Compound, Space group, System, Functional, Remark, Result
In2Al2PAs3, Pmm2, -, HSE06, -, average volume per atom 24.8 Å³/atom
GaAl2P3, I-4m2, [001] axis strained uniaxially by -1.2%, r2SCAN, -, average lateral strain 0.391 %
CuGeF6, P-1, "-1.5% biaxial strain in the (001) plane, other dimensions held", r²SCAN+rVV10, -, largest atomic spin magnetic moment 0.822 Bohr magnetons
Cu2SiSeTe2, Cmc2_1, -, BEEF-vdW, -, hole eff. mass (directional harmonic avg.) 0.521 m₀
V4Se5S3, Cm, -, vdW-DF2, -, formation enthalpy -0.78 eV per atom
Ga3BAs4, P-4m2, using the Ga3BP4 cell parameters, HSE06, without LO-TO splitting, highest phonon wavenumber at q = 0 (without LO–TO splitting) 657 cm^-1
Ba2LaFeO6, Fm-3m, using the Ba2ScFeO6 cell parameters, LC-ωPBE, -, magnetization M 0.30 μ_B/atom
RaHfO3, Pm-3m, -, r²SCAN+D3(BJ)-ATM, -, calculated bandgap 4.23 eV
In2Al2AsSb3, Pmm2, -, r2SCAN, -, frequency of the lowest Γ-point optical mode (negative values denote imaginary frequencies) 43.63 cm^-1; orientation-averaged phonon thermal conductivity at 300 K 14.08 W/(m K); directionally averaged lattice thermal conductivity at 300 K without isotope scattering 14.19 W/(m K)
ordered Ge0.1Si0.9, R3m, -, HISS, -, calculated bandgap 1.33 eV
cubic SrF2, -, initial structure: Pnma, PET-OMAD-S (machine-learned potential), doubtful: a label or description may not fit the structure that was computed, energy relative to the fluorite phase 0.280 meV/atom
Mg4O3F2, C2/m, -, PBEsol+D3, -, average volume per atom 10.4 Å³/atom